DFT results

rhombohedral ordered Mg0.5Zn0.5Se0.5Te0.5 in R3m, #160 was studied in PBEsol, where its electron effective mass equals 0.13 m_e.
Within vdW-DF2, monoclinic scandium niobate in C2/c, #15 is found to have an electron effective mass of 1.53 m_e.
monoclinic Zr3Ca2SrN6 in C2/m, #12 was studied in PBEsol (remark: doubtful), where its electron effective mass equals 0.23 m_e.
tetragonal Sn2Cd2MgTe5 in I-4m2, #119 was studied in HISS, where its electron effective mass equals 1.37 m_e.
monoclinic AlZnAgTe3 in Cm, #8 was studied in PBEsol, where its electron effective mass equals 0.09 m_e.
TiSi3C4 in Amm2 was studied in GFN1-xTB (tight binding), where its electron effective mass equals 2.41 m_e.
tetragonal ZnLiCsO2 in I-4m2, #119 was studied in rSCAN, where its electron effective mass equals 0.35 m_e.
Within PBEsol, triclinic ordered Al0.6In0.4P0.8Sb0.2 in P1, #1 (remark: doubtful) is found to have an electron effective mass of 0.34 m_e.